According to rev-vdW-DF2 on r2SCAN+rVV10 geometries, Ti adatom on free-standing 1L 1H-MoSe2 with a MoSe6 nanopore (one Mo and all six Se bonded to it absent) (remark: not checked against measurements; may not be converged; the empty opening is metastable; leaving the opening costs more) has a barrier to pass through the sheet from its deepest site of 0.58 eV.

At the HSE06+rVV10 on r2SCAN+rVV10 geometries level, one Zn atom on free-standing monolayer GaSe with one Se vacancy in the upper face (remark: not checked against measurements; a lower state that displaces an atom of the sheet isn't counted) shows a barrier to pass through the sheet from its deepest site of 2.14 eV.

At the rev-vdW-DF2 on r2SCAN+rVV10 geometries level, one Mo atom on free-standing monolayer 1H-MoSe2 with one Mo vacancy (remark: not checked against measurements; leaving the opening costs more) shows a barrier to pass through the sheet from its deepest site of 7.92 eV.

At the r2SCAN+rVV10 level, one W atom on free-standing monolayer 1H-MoSe2 with two neighbouring empty Se columns (remark: not checked against measurements; leaving the opening costs more; a lower state that displaces an atom of the sheet isn't counted) shows a barrier to pass through the sheet from its deepest site of 0.97 eV.

At the r2SCAN+rVV10 level, one Ir atom on a free-standing GaSe monolayer missing one Se atom from its upper face (remark: not checked against measurements; assumes that the spin changes freely; leaving the opening costs more) shows a barrier to pass through the sheet from its deepest site of 6.06 eV.

According to RPBE on r2SCAN+rVV10 geometries, one W atom on a free-standing h-BN sheet, one layer thick, with a 21.8° grain boundary built from 5-7 dislocation cores with N-N bonds (remark: not checked against measurements; the highest hop lies on one face, not in the crossing; assumes that the spin changes freely) has a barrier to pass through the sheet from its deepest site of 3.70 eV.

According to rev-vdW-DF2 on r2SCAN+rVV10 geometries, one Ti atom on a free-standing InSe monolayer missing one Se atom from its upper face (remark: not checked against measurements; leaving the opening costs more; a lower state that displaces an atom of the sheet isn't counted) has a barrier to pass through the sheet from its deepest site of 1.64 eV.

At the r2SCAN+rVV10 level, one Rh atom on suspended single-layer 1T-TiS2 with a closest-spaced pair of V_S, one per face (remark: not checked against measurements; the empty opening is metastable; assumes that the spin changes freely) shows a barrier to pass through the sheet from its deepest site of 0.72 eV.

According to r2SCAN+rVV10, a single Ag adatom on freestanding graphene with a trivacancy (V3) (remark: not checked against measurements; leaving the opening costs more) has a barrier to pass through the sheet from its deepest site of 1.21 eV.

According to HSE06+rVV10 on r2SCAN+rVV10 geometries, lone tungsten atom on a free-standing one-layer 1T-SnS2 membrane with one missing S atom in the top face (remark: not checked against measurements; may not be converged) has a barrier to pass through the sheet from its deepest site of 3.55 eV.

According to r2SCAN+rVV10, isolated Ta atom on a suspended pristine 1H-WS2 monolayer (remark: not checked against measurements; assumes that the spin changes freely; a lower state that displaces an atom of the sheet isn't counted) has a barrier to pass through the sheet from its deepest site of 2.54 eV.

At the HSE06+rVV10 on r2SCAN+rVV10 geometries level, one Fe atom on free-standing graphene with a divacancy whose 4 rim atoms are replaced by O (remark: not checked against measurements; a lower path may be missing; assumes that the spin changes freely; a lower state that displaces an atom of the sheet isn't counted) shows a barrier to pass through the sheet from its deepest site of 2.08 eV.

At the r2SCAN+rVV10 level, free-standing monolayer 1H-MoS2 with a 21.8°, S-S-bonded 5-7 tilt boundary and one adsorbed Ni atom (remark: not checked against measurements; leaving the opening costs more) shows a barrier to pass through the sheet from its deepest site of 1.44 eV.

According to RPBE on r2SCAN+rVV10 geometries, isolated Al atom on a suspended pristine 1H-MoTe2 monolayer (remark: not checked against measurements) has a barrier to pass through the sheet from its deepest site of 1.75 eV.

According to rev-vdW-DF2 on r2SCAN+rVV10 geometries, one Re atom on free-standing monolayer h-BN with a single B vacancy whose 3 rim atoms are replaced by O (remark: not checked against measurements; the top is a crossing of two electronic states; assumes that the spin changes freely) has a barrier to pass through the sheet from its deepest site of 1.85 eV.

At the HSE06+rVV10 on r2SCAN+rVV10 geometries level, one Re atom on defect-free freestanding single-layer 1T-SnS2 (remark: not checked against measurements) shows a barrier to pass through the sheet from its deepest site of 4.07 eV.

According to RPBE on r2SCAN+rVV10 geometries, one Sr atom on free-standing pristine monolayer GaS (remark: not checked against measurements) has a barrier to pass through the sheet from its deepest site of 3.72 eV.

At the RPBE on r2SCAN+rVV10 geometries level, one Co atom on a free-standing GaSe monolayer missing one Se atom from its upper face (remark: not checked against measurements; leaving the opening costs more) shows a barrier to pass through the sheet from its deepest site of 2.59 eV.

At the r2SCAN+rVV10 level, one Nb atom on free-standing monolayer 1H-MoSe2 with two neighbouring empty Se columns (remark: not checked against measurements; leaving the opening costs more) shows a barrier to pass through the sheet from its deepest site of 0.86 eV.

According to rev-vdW-DF2 on r2SCAN+rVV10 geometries, one Cu atom on a free-standing GaS monolayer missing one S atom from its upper face (remark: not checked against measurements; leaving the opening costs more) has a barrier to pass through the sheet from its deepest site of 1.57 eV.

At the HSE06+rVV10 on r2SCAN+rVV10 geometries level, one Sb atom on free-standing monolayer 1H-MoS2 with one Mo vacancy (remark: not checked against measurements; assumes that the spin changes freely; leaving the opening costs more) shows a barrier to pass through the sheet from its deepest site of 2.96 eV.

At the rev-vdW-DF2 on r2SCAN+rVV10 geometries level, one Ni atom on a free-standing InSe monolayer missing one Se atom from its upper face (remark: not checked against measurements) shows a barrier to pass through the sheet from its deepest site of 2.00 eV.

According to rev-vdW-DF2 on r2SCAN+rVV10 geometries, isolated Mo atom on a suspended pristine 1H-MoS2 monolayer (remark: not checked against measurements; the saddle is unconfirmed; assumes that the spin changes freely; a lower state that displaces an atom of the sheet isn't counted) has a barrier to pass through the sheet from its deepest site of 2.63 eV.

At the rev-vdW-DF2 on r2SCAN+rVV10 geometries level, one V atom on free-standing pristine monolayer 1H-MoSe2 (remark: not checked against measurements; the top is a crossing of two electronic states; assumes that the spin changes freely) shows a barrier to pass through the sheet from its deepest site of 1.52 eV.

At the rev-vdW-DF2 level, isolated Ir atom on a suspended pristine 1H-NbS2 monolayer (remark: not checked against measurements) shows a barrier to pass through the sheet from its deepest site of 2.92 eV.

According to RPBE on r2SCAN+rVV10 geometries, isolated Rh atom on a suspended pristine 1H-MoTe2 monolayer (remark: not checked against measurements) has a barrier to pass through the sheet from its deepest site of 1.44 eV.

According to rev-vdW-DF2 on r2SCAN+rVV10 geometries, one Zr atom on defect-free freestanding single-layer 1T-SnS2 (remark: not checked against measurements; assumes that the spin changes freely) has a barrier to pass through the sheet from its deepest site of 3.56 eV.

At the HSE06+rVV10 on r2SCAN+rVV10 geometries level, single Sc atom on freestanding monolayer 1H-WSe2 with a V_W defect (remark: not checked against measurements; leaving the opening costs more) shows a barrier to pass through the sheet from its deepest site of 4.91 eV.

At the r2SCAN+rVV10 on rev-vdW-DF2 geometries level, one Ag atom on free-standing monolayer 1H-TaS2 with one Ta vacancy (remark: not checked against measurements; leaving the opening costs more; noisy, as this method makes the sheet falsely magnetic) shows a barrier to pass through the sheet from its deepest site of 0.99 eV.

According to RPBE on rev-vdW-DF2 geometries, single Nb atom on S-deficient freestanding monolayer 1H-TaS2, one S atom removed from the top surface (remark: not checked against measurements) has a barrier to pass through the sheet from its deepest site of 2.20 eV.

At the rev-vdW-DF2 on r2SCAN+rVV10 geometries level, a single Rh adatom on freestanding monolayer graphene with a divacancy edged by 4 alternating N and O dopants (remark: not checked against measurements; leaving the opening costs more) shows a barrier to pass through the sheet from its deepest site of 1.56 eV.

According to RPBE on r2SCAN+rVV10 geometries, single Ir atom on suspended pristine single-layer 1H-WSe2, 6% biaxial tension applied (remark: not checked against measurements) has a barrier to pass through the sheet from its deepest site of 1.47 eV.